First-principles data

Task: estimate the HSE06 on r2SCAN geometries result for a Ga atom (bonded to 4 O; 3.11 Å from the defect) at an O vacancy holding two H (charge 0; as two H on metals; the missing O was bonded to 2 In and 2 Zn; nearest metals In at 2.0 Å, Zn at 2.2 Å, In at 2.3 Å, Zn at 2.5 Å and Zn at 3.5 Å) in InGaZnO4 (amorphous, low density, 5.53 g/cm³) (remark: such values missed their lab check; a learned potential made the glass).
Answer: quadrupole coupling C_Q of ⁷¹Ga 20.8 MHz